[PET-MAD-S 1.6 (machine-learned potential)] monoclinic In₅GaAsPSb₄ (Cm, No. 8): formation energy = -0.26 eV/atom
[SOGGA] tetragonal ScSbS (P4/nmm, No. 129): formation energy = -1.27 eV/atom
[HSE06] tetragonal intermetallic RuRh₄Al₅ (P4/mmm, No. 123) (remark: doubtful: it includes the strain energy of another functional's geometry): formation energy = -1.29 eV/atom
[LDA] monoclinic Al₂In₂NP₂As (Pm, No. 6): formation energy = -0.45 eV/atom